Simulation summary

## Zn2Cl3Br (P3m1, #156)
PBE+D3(BJ) results
formation energy: -1.13 eV atom⁻¹